DFT results

compound & symmetry & case & theory & remark & result \\
\hline
GaIn4As4N & Imm2 & - & PBEsol & - & density of states within about 0.4 eV of the Fermi level 0.090 states/eV per atom; highest zone-centre vibration of the computed cell 479.8 cm⁻¹ \\
Ni$_3$Cu & #166 & - & HSEsol & doubtful & volume 10.9 Å³ per atom \\
CaRhZn$_5$ & #123 & - & PBEsol & without LO-TO splitting & highest zone-center phonon 246 cm⁻¹ \\
TaHfMoRh & #99 & lattice fixed to that of TaNbMoRh & r2SCAN & - & phonon-limited resistivity at 300 K 16.0 μΩ cm \\
Zr$_3$NbGa$_2$C$_2$ & #156 & - & PBEsol+DMFT & - & largest lasting moment of a d shell in the paramagnet 0.092 μB; largest instantaneous moment of a d shell 1.695 μB; mass enhancement of the quasiparticles 1.030 \\
CuZn$_3$Te$_4$ & #215 & - & PBEsol & - & transverse speed of sound in a polycrystal 1.670 km/s; elastic Debye temperature 186.9 K \\
ScTa$_3$Nb$_4$ & #123 & - & PET-OMat-S (machine-learned potential) & - & volume 18.7 Å³ per atom \\
Hf$_3$NbBi$_2$P$_2$ & #156 & lattice fixed to that of Hf$_3$ZrBi$_2$P$_2$ & r2SCAN & - & density of states within about 0.2 eV of the Fermi level 0.353 states/eV per atom \\
ScSbF6 & C2/m & - & r2SCAN & - & mean electronic relative permittivity 2.513; long-wavelength refractive index (mean over directions) 1.585 \\
Ca$_2$Al$_3$ & #71 & - & r2SCAN & - & formation energy -0.26 eV per atom \\
ordered In$_{0.5}$GaAl$_{0.5}$O$_3$ & #148 & under biaxial strain of -0.75% in the (0001) plane & r2SCAN & - & lowest optical phonon at the zone centre (negative if imaginary) 115.3 cm⁻¹; mean electronic relative permittivity 3.689; long-wavelength refractive index (mean over directions) 1.921; birefringence (extraordinary less ordinary index) -0.147 \\
Ta$_2$WB$_2$ & #127 & - & PBEsol & - & phonon-limited resistivity at 300 K 19.0 μΩ cm \\
Ti3N & R-3c & - & GFN1-xTB (tight binding) & - & lowest optical phonon at the zone centre (negative if imaginary) 160.7 cm⁻¹ \\
W2CrSi2C5 & P3m1 & on the lattice of W2HfSi2C5 & PBEsol & - & lowest optical phonon at the zone centre (negative if imaginary) 54.74 cm⁻¹ \\
rubidium tetrachlorozincate (Rb$_2$ZnCl$_4$) & #139 & - & AM05 & - & bulk modulus 20 GPa \\
ordered Ga$_{0.6}$Al$_{0.4}$As$_{0.2}$Sb$_{0.8}$ & #44 & -0.75% [010] uniaxial strain & AM05 & - & calculated band gap 0.27 eV \\
Ga$_3$PSb$_2$ & #119 & at 1 gigapascals & r2SCAN & without LO-TO splitting & highest zone-center phonon 328 cm⁻¹ \\
PtI$_2$Br$_2$ & #10 & - & HSE06+D3(BJ) & - & volume 28.0 Å³ per atom \\
LaIrPt & #187 & - & PBEsol & doubtful & resistivity from phonons at 300 K (in the basal plane) 40.33 μΩ cm; resistivity from phonons at 300 K (along c) 28.01 μΩ cm; electron-phonon coupling constant λ 0.104; electrons' mean free path at 300 K 33.44 nm \\
Al3BP3As & Pmm2 & - & BEEF-vdW & - & calculated smallest direct gap 0.762 eV \\
ordered In$_{0.25}$Ga$_{0.75}$As$_{0.5}$Sb$_{0.5}$ & #6 & - & r2SCAN & - & lattice constant a 6.969 Å; lattice constant b 4.246 Å; lattice constant c 7.340 Å; density 5.485 g/cm³; mean distance to the nearest neighbour 2.533 Å; β of the conventional cell 90.12 ° \\
NiAg3 & Pmmm & - & r2SCAN & - & density of states within about 0.2 eV of the Fermi level 0.464 states/eV per atom; mean Fermi velocity 5.302 10⁵ m/s \\
orthorhombic VIr & - & - & PBEsol+DMFT & - & largest lasting moment of a d shell in the paramagnet 0.284 μB; largest instantaneous moment of a d shell 1.840 μB; mass enhancement of the quasiparticles 1.335 \\
MgPtZn & #38 & - & LDA & - & calculated band gap 0.00 eV \\